Simulation summary

compound & space group & case & theory & remark & result & experiment \\
\hline
AsIn$_4$P$_2$Sb & Amm2 & neutral In vacancy (next to 2 As and 2 P), vs. pure elements, 32 atoms/cell & PBE & - & defect formation energy 3.35 eV & - \\
FHNa$_2$ & P4/mmm & (110) face, 4.7 Å thick film & PBEsol & - & ionization potential 4.61 eV & - \\
CdHgTe$_3$Zn & Cm & (010) face, 4.6 Å thick film & HSE06@PBE & - & calculated smallest direct gap 2.437 eV & - \\
CoOPdS & R3m & N dopant on an O site, 1 out of 7 & PBEsol & - & lattice constant a 3.008 Å; lattice constant c 19.12 Å; mean distance from the doped site to its 4 nearest neighbours 1.906 Å; change in volume per atom -0.367 % & - \\
CaCdCl$_4$ & C2/m & - & PBE+D3(BJ) & - & energy of formation -1.87 eV per atom & - \\
tantala (Ta$_2$O$_5$) & Cmmm & (110) face, 11.1 Å thick film & PBE & - & electron affinity 4.15 eV & Ta2O5 (phase not stated): electron affinity = 3.3 eV \\
BiSb3STe2Se3 & Cm & - & PBE+D3 & doubtful: it includes the strain energy of another functional's geometry & energy of formation -0.17 eV per atom & - \\
NbSi$_6$W$_2$ & C2/m & (100) face, 11.9 Å thick film & PBE & - & work function 4.83 eV & - \\